{"compound": "GdLu2Al5O12", "space_group": "I-42d", "method": "HSE06", "calculated Eg^dir [eV]": 6.25}
{"compound": "K2TlIn3O6", "space_group": "C2/m", "method": "HSE06", "calculated Eg^dir [eV]": 2.90, "calculated Eg^SOC [eV]": 2.82}
{"compound": "ErY2CuO6", "space_group": "P-1", "method": "HSE06", "remark": "4f levels left out", "calculated Eg^dir [eV]": 2.50}
{"compound": "Cu2Te3I2", "space_group": "R-3m", "method": "r²SCAN+rVV10", "calculated Eg^dir [eV]": 0.35}